Calculated properties

PBE predicts that MgO₃Zn₂ (P3m1, No. 156) has a V/N of 12.3 A^3/atom.
r2SCAN gives AsSbNP (P3m1) (on the lattice of InSbNP) a calculated E_gap of 0.00 eV.
rev-vdW-DF2 gives MoSe₃TeW (P3m1, No. 156) a formation enthalpy of -0.48 eV atom⁻¹.
PBE+D3(BJ)+SOC predicts that an isolated sheet of indium monoselenide has an ionization potential (IP) of 5.96 eV.
HSE06 predicts that K2HgTiTe4 (I-42m) (-1.5% biaxial strain in the (001) plane) has a calculated minimum direct band gap of 2.112 eV.
PET-OMat-S (machine-learned potential) gives AlBNP (P3m1, No. 156) (-3% (0001) biaxial strain) a strain energy of 27.96 meV/atom and a mean in-plane normal stress in the tension-positive convention of -13.15 GPa.
MACE-MPA-0 (machine-learned potential) predicts that Al₇Pd₃ (Im3̄m, No. 229) (remark: without LO-TO splitting) has a maximum zone-center phonon frequency (no LO-TO splitting) of 347 cm-1.
PBE predicts that SnZn₅ (R32, No. 155) (under an applied pressure of 10 GPa) has a calculated E_gap of 0.00 eV.